We ran r2SCAN+rVV10 on the reaction NH3(g) + CH3* → NH2* + CH4(g) (exchange with a surface group; the molecule's H atom bonds to the surface group's C atom, and the rest of the molecule stays on the surface) at a surface In atom on otherwise clean InN(10-10) surface (H on an adjacent N, 1.61 nm² surface cell) (remark: not checked against measurements; the barrier may be largely the molecule's release from another site) and found that its activation energy from the adsorbed state is 1.50 eV, its transition-state energy relative to the separated reactants is -0.03 eV and its reverse barrier height with respect to an intermediate is 1.16 eV.
When the etch step (*N)2GeF2 + HF(g) → (*N)GeF3···*NH (HF adding across the Ge-N back bond; once the site has reacted with 1 HF; Ge in place of the reacting Si atom; the site also has a dative bond to *NH2) on (0001) surface of β-Si3N4 with 6.0 NH2 nm⁻² and 6.0 NH nm⁻² (surface area of 1.50 nm² per cell) is calculated with RPBE//r2SCAN+rVV10 (remark: r2SCAN+rVV10 missed its lab check on barriers), the activation energy from the adsorbed state is 0.96 eV, the transition-state energy relative to the separated reactants is 0.38 eV and the Ea,rev is 0.28 eV.